Computed values

With HSEsol, we obtain for CaSiP2 [P41212] a formation enthalpy of -0.77 eV/atom. With r2SCAN+U, we obtain for CaFeF5 [P21/c] a formation enthalpy of -3.32 eV/atom. With r2SCAN, we obtain for Ti3WMo2B4 [Amm2] a formation enthalpy of -0.69 eV/atom. With r2SCAN+rVV10, we obtain for MnB12S11O54 [P1] a formation enthalpy of -1.77 eV/atom. With r2SCAN+rVV10, we obtain for Mg2In6Sn [P-1] a formation enthalpy of -0.05 eV/atom. With r2SCAN, we obtain for Ca3V4O13 [C2/c] a formation enthalpy of -2.89 eV/atom. Calculations on BaPd(NO2)4·H2O [P21/c] with r2SCAN yield a formation enthalpy of -0.81 eV/atom. Calculations on PrRhIn [P-62m] with r2SCAN yield a formation enthalpy of -0.77 eV/atom. With r2SCAN, we obtain for Hf2ZrN4 [Pnma] a formation enthalpy of -1.82 eV/atom. Calculations on NiHfTe2 [Cmce] with r2SCAN+rVV10 yield a formation enthalpy of -0.73 eV/atom. With HSEsol, we obtain for TaZn8GaSi6Sb16 [I-4] (no spin) a formation enthalpy of 0.03 eV/atom. With r2SCAN+U+rVV10, we obtain for Cu8NiV7O32 [Cm] a formation enthalpy of -1.34 eV/atom. With r2SCAN+rVV10, we obtain for GeTaTe6 [C2/m] a formation enthalpy of -0.19 eV/atom. Calculations on TiRh3Zn2 [P-3m1] with r2SCAN+rVV10 yield a formation enthalpy of -0.72 eV/atom. With r2SCAN, we obtain for Pr2Mn3Cu9As7 [P-6] a formation enthalpy of -0.47 eV/atom. With r2SCAN+rVV10, we obtain for Hg7As4Br6 [Pa-3] (without spin polarization) a formation enthalpy of -0.37 eV/atom.